Compound & Symmetry & Case & Functional & Remark & a_iso(²⁷Al) [MHz] & ²⁷Al dipolar hyperfine coupling b (A_∥ = a_iso + 2b) [MHz] \\
\hline
wurtzite AlN & P63mc & Ga on Al's site next to Zn on Al's site, charge 0, spin 1/2, about Cs symmetry, nucleus: Al with 4 N at 1.87 to 1.90 Å, 1.9 Å from the atom with the most spin & r²SCAN on HSE06 geometries & the isotropic part lacks core polarization & -20.7 & 0.57 \\
alpha-Al2O3 & R-3c & Ca on Al's site next to N on O's site, charge +1, spin 1/2, about C1 symmetry, nucleus: Al with 6 O at 1.80 to 2.03 Å, 3.47 Å from the atom with the most spin & r²SCAN on HSE06 geometries & this charge is never the stable one; the isotropic part lacks core polarization & -5.08 & 1.19 \\